| compound | symmetry | system | method | remark | substitution energy [eV] |
|---|---|---|---|---|---|
| Mo3Al8 | C2/m | antimony on the molybdenum site (11-fold site), site fraction 1/9 | HSE06 hybrid DFT | doubtful: the cell isn't fully relaxed | 3.70 |
| Cu3In | P63/mmc | tin on the indium site, site fraction 1/6 | DFT (PBEsol) | - | -0.09 |
| ScMn6Ge6 | P6/mmm | silicon on the germanium site (site 3 of 3), site fraction 1/18 | DFT (PBEsol) | - | -0.19 |
| ordered Hf0.125Ti0.875N | C2/m | vanadium on the titanium site (site 4 of 4), site fraction 1/21 | r2SCAN meta-GGA | - | 1.56 |
| LiBaAs | P-6m2 | Y substituting for Ba, 1 in 8 | DFT (PBEsol) | - | 0.71 |
| Zr5P2S4 | R-3m | selenium on the phosphorus site, site fraction 1/6 | r2SCAN+D3(BJ) | - | 0.43 |
| PdAl5 | I4/mcm | nickel on the palladium site, site fraction 1/8 | PET-OMat-S (machine-learned potential) | - | 0.40 |
| Sr5Zn6 | C2/m | magnesium on the zinc site (site 3 of 3), site fraction 1/18 | r2SCAN+D3(BJ)-ATM | - | 0.60 |
| TiMoCoAl | F-43m | Fe substituting for Mo, 1 in 8 | DFT (PBEsol) | - | -0.86 |
| Sc3ZrCo8 | R3m | hafnium on the scandium site (next to 12 Co, 1 Sc and 3 Zr), site fraction 1/9 | HSE06 hybrid DFT | - | 0.01 |
| Cs2PdSb2 | C2/c | platinum on the palladium site, site fraction 1/6 | HSE06 hybrid DFT | doubtful: it includes the strain energy of another functional's geometry | 0.11 |
| stannite Cu2ZnSnSe4 | - | lithium on the tin site, site fraction 1/4 | DFT (PBEsol) | doubtful | 0.02 |